a-Al2O3 on a-InGaZn4O7, N on O's site with added H (charge +3; spin moment 1 μB; 5.8 Å into the amorphous InGaZn4O7 from the interface; nearest its centre are H at 1.7 Å, N at 1.7 Å and In at 1.7 Å) in a stack; PBEsol on HSE06 geometries (remark: atoms' shifts narrowly missed their lab check; one small model of the interface; includes a wider rearrangement of the stack; atoms move off their sites); initial-state In 3d XPS shift produced by the defect at a single atomic site 1.7 Å from its center: 0.22 eV; initial-state O 1s XPS shift produced by the defect at a single atomic site 1.7 Å from its center: 1.21 eV; initial-state Zn 2p XPS shift produced by the defect at a single atomic site 2.4 Å from its center: 1.08 eV; initial-state O 1s XPS shift produced by the defect at a single atomic site 2.4 Å from its center: 0.13 eV; initial-state O 1s XPS shift produced by the defect at a single atomic site 2.5 Å from its center: 0.48 eV; initial-state O 1s XPS shift produced by the defect at a single atomic site 2.7 Å from its center: 2.68 eV
a-HfO2 on a-InGaZnO4, Ga vacancy with added 2 H (charge -1; 4.0 Å into the amorphous InGaZnO4 from the interface; nearest its centre are In at 0.4 Å, O at 2.0 Å and O at 2.1 Å) in a stack; PBEsol on HSE06 geometries (remark: atoms' shifts narrowly missed their lab check; one small model of the interface; includes a wider rearrangement of the stack; the passivant doesn't stay bonded at the defect); initial-state In 3d XPS shift produced by the defect at a single atomic site 0.4 Å from its center: 0.06 eV; initial-state O 1s XPS shift produced by the defect at a single atomic site 2.0 Å from its center: 0.32 eV; initial-state O 1s XPS shift produced by the defect at a single atomic site 2.1 Å from its center: -0.47 eV; defect-induced chemical shift of the oxygen 1s binding energy (initial state, one atom, lower-valued of 2 environments at 2.3 Å from the defect centre): -0.28 eV; defect-induced O 1s core-level binding energy shift (initial-state approximation, single atom at 2.3 Å from the defect centre, higher-valued of 2 groups there): 1.28 eV; initial-state Ga 2p XPS shift produced by the defect at a single atomic site 3.2 Å from its center: -0.19 eV